harmonic transition-state theory on RPBE//rev-vdW-DF2 predicts that the dissociation of adsorbed CH3CH(CH3)OH to adsorbed CH3CH(CH3)O and H on Mo(110) with 2.3 preadsorbed acetylacetonate ligands per nm² (1.75 nm² cell, acac: acetylacetonate) (remark: the layer has a lower arrangement that the search missed; any barrier to entering the layer is left out; may be too fast, as any rise to the separated fragments isn't counted) has a decadic logarithm of the reactive sticking coefficient at 300 °C in the absence of blocking by the layer of -12.2. harmonic transition-state theory on RPBE//rev-vdW-DF2 predicts that the reaction Ir(EtCp)(chd)* → Ir(chd)* + (EtCp)* on Ir(211) precovered with 5.5 H per nm² (1.82 nm² cell, chd: 1,3-cyclohexadiene) (remark: may be too fast, as any rise to the separated fragments isn't counted) has a decadic logarithm of the reactive sticking coefficient at 300 °C in the absence of blocking by the layer of -5.1. harmonic transition-state theory on RPBE//rev-vdW-DF2 gives the reaction Ru(CH3)Cp(CO)2* → Ru(cyclo[CCHCHCHCH])(CH3)(CO)2* + H* on Ru(0001) precovered with 10.1 O per nm² (1.59 nm² cell) (remark: any barrier to entering the layer is left out; may be too fast, as any rise to the separated fragments isn't counted) a decadic logarithm of the reactive sticking coefficient at 300 °C in the absence of blocking by the layer of -20.4. harmonic transition-state theory on r2SCAN+rVV10//rev-vdW-DF2 predicts that *HCHO → *HCO + *H on PF3*-precovered Rh(111), 3.0 PF3* nm⁻² (1.01 nm² cell) (remark: the same calculation in rev-vdW-DF2 missed its lab check on clean surfaces' barriers; any barrier to entering the layer is left out; the slab's lower magnetic state isn't used) has a decadic logarithm of the reactive sticking coefficient at 300 °C in the absence of blocking by the layer of 0.0. harmonic transition-state theory on rev-vdW-DF2 predicts that AlI3* → AlI2* + I* on Al/Sc-terminated Al3Sc(111) with 2.5 Me-amd per nm² (2.03 nm² cell, Me-amd: N,N'-dimethylacetamidinate) (remark: this method missed its lab check on clean surfaces' barriers; may be too fast, as any rise to the separated fragments isn't counted) has a decadic logarithm of the reactive sticking coefficient at 300 °C in the absence of blocking by the layer of 0.0. harmonic transition-state theory on RPBE//rev-vdW-DF2 predicts that the reaction Rh(CH2CHCH2)(CO)2* → Rh(CO)2* + CH2CHCH2* on Si-terminated MnP-type RhSi(011) (axes b < a < c) precovered with 20.2 Rh per nm² (1.58 nm² cell) (remark: the surface itself rearranges; may be too fast, as any rise to the separated fragments isn't counted) has a log10 of the reaction probability per gas-surface collision at 300 °C of 0.0. harmonic transition-state theory on RPBE//rev-vdW-DF2 predicts that the reaction AlH(CH3)2* → AlH(CH3)* + CH3* on Al/Ir-terminated IrAl(110) precovered with 7.8 CH3 per nm² (1.02 nm² cell) (remark: the saddle has no imaginary mode on a rigid slab; the surface itself rearranges; the layer rearranges into a higher form than its reference, and a lower one may exist; any barrier to entering the layer is left out) has a decadic logarithm of the reactive sticking coefficient at 300 °C in the absence of blocking by the layer of -31.7. harmonic transition-state theory on RPBE//rev-vdW-DF2 predicts that the decomposition of adsorbed MoO2Br2 to adsorbed MoO2Br and adsorbed Br on silicon-terminated tetragonal MoSi2(112) with 6.5 preadsorbed bromine atoms per square nanometer (1.24 nm² cell) (remark: the layer has a lower arrangement that the search missed; the surface itself rearranges; no saddle, and the path may rise further; may be too fast, as any rise to the separated fragments isn't counted) has a decadic logarithm of the reactive sticking coefficient at 300 °C in the absence of blocking by the layer of -20.6. harmonic transition-state theory on RPBE//rev-vdW-DF2 gives the reaction SiH3N(CH3)2* → N(CH3)2* + SiH3* on Si-terminated PtSi(011) (axes b < a < c) precovered with 3.8 CH2CHCH2 per nm² (1.58 nm² cell) (remark: any barrier to entering the layer is left out; may be too fast, as any rise to the separated fragments isn't counted) a decadic logarithm of the reactive sticking coefficient at 300 °C in the absence of blocking by the layer of -20.8. harmonic transition-state theory on RPBE//rev-vdW-DF2 predicts that the reaction Cu(iPr-amd)* → Cu* + iPr-amd* on Al-terminated θ-CuAl2(001) precovered with 5.5 C2H5 per nm² (1.83 nm² cell, iPr-amd: N,N'-diisopropylacetamidinate) (remark: the surface itself rearranges; the layer rearranges into a higher form than its reference, and a lower one may exist; may be too fast, as any rise to the separated fragments isn't counted) has a decadic logarithm of the reactive sticking coefficient at 300 °C in the absence of blocking by the layer of -27.2. harmonic transition-state theory on optB88-vdW//rev-vdW-DF2 predicts that Ti(CH3)Cl3* → Ti(CH2)Cl3* + H* on the Al-terminated Al3Ti(110) surface with 5.7 C2H5/nm² preadsorbed (1.4 nm² cell) (remark: the same calculation in rev-vdW-DF2 missed its lab check on clean surfaces' barriers; the layer rearranges into a higher form than its reference, and a lower one may exist; a lower path may have been missed; may be too fast, as any rise to the separated fragments isn't counted) has a decadic logarithm of the reactive sticking coefficient at 300 °C in the absence of blocking by the layer of -17.7. harmonic transition-state theory on RPBE//rev-vdW-DF2 gives Ni(PF3)4* → Ni(PF3)3* + PF3* on the (110) face of NiAl, Al/Ni-terminated, with 4.9 Al(CH3) nm⁻² preadsorbed (1.64 nm² cell) (remark: any barrier to entering the layer is left out; only an estimate, as no saddle converged) a decadic logarithm of the reactive sticking coefficient at 300 °C in the absence of blocking by the layer of -25.0. harmonic transition-state theory on optB88-vdW//rev-vdW-DF2 predicts that the reaction Ru(chd)(CO)3* → Ru(CO)3* + chd* on Al-terminated RuAl(100) precovered with 4.3 C2H5 per nm² (1.61 nm² cell, chd: 1,3-cyclohexadiene) (remark: the same calculation in rev-vdW-DF2 missed its lab check on clean surfaces' barriers; any barrier to entering the layer is left out; may be too fast, as any rise to the separated fragments isn't counted) has a decadic logarithm of the reactive sticking coefficient at 300 °C in the absence of blocking by the layer of -4.7.